Computed values

crystal	system	theory	remark	result
amorphous oxide with a metal composition of In:Ga:Zn = 2:3:1	Ga atom (neighbours O at 1.78, 1.82 and 1.91 Å; nearest metal In at 3.09 Å; 1.77 Å from the defect) at an O vacancy (charge +1; the missing O was bonded to 2 In and 1 Ga; nearest metals In at 1.7 Å, Ga at 1.8 Å, In at 2.5 Å, Ga at 2.9 Å and Zn at 3.0 Å)	HSE06 on r2SCAN geometries	a learned potential made the glass; this form is never the stable one in HSE06	integrated s spin density within the atom's PAW sphere 0.038 electrons; p component of the local spin magnetization in the PAW sphere 0.071 electrons; d spin density integrated over the atom's PAW sphere 0.015 electrons
a single Mo adatom at a close-packed step, with Ni in every second site of its edge, of Mo(110)	-	RPBE	the adatom is metastable, as it's lower once it enters or rearranges the surface; the added element's arrangement is assumed	energy change for attachment to the step from the lower terrace, relative to the terrace site -0.509 eV
3C-SiC:Ge (F-43m, [Ge] = 3.0×10²¹ cm⁻³, 6.25% of Si sites)	periodically repeated neutral dopants, lattice constants fixed at the undoped r2SCAN values, no SOC	LAK on r2SCAN geometries	not checked against measurements	ΔE_V on doping (host-core aligned) 0.020 eV; valence-band-edge spectral weight after doping 98 %; germanium character of the valence band edge 2.6 %; doping-induced conduction band edge shift (aligned at the host cores) 0.040 eV; CBM spectral weight 99 %; percentage contribution of germanium to the conduction band minimum (CBM) 4.8 %
organosilicate glass (SiCOH) with CH3/Si = 2/3 (Si27C18O45H54 model)	one NH3 molecule, bottleneck of one cell, d(center–nearest atom) = 1.9 Å in the unperturbed host, guest–host d_min = 2.11 Å for H···H	transition-state theory on r2SCAN+rVV10	not checked against measurements; the glass is a bond-switching model; what the saddle joins is unconfirmed; the barrier is only a lower bound for its path; a lower path may be missing; uncertain by an order of magnitude or more; a real film may be far more permeable	cell-specific log10 permeability (mol/(m s Pa), dilute gas, T = 25 °C) -15.2; cell-specific log10 permeability (mol/(m s Pa), dilute gas, T = 200 °C) -15.1; cell-specific log10 permeability (mol/(m s Pa), dilute gas, T = 400 °C) -15.0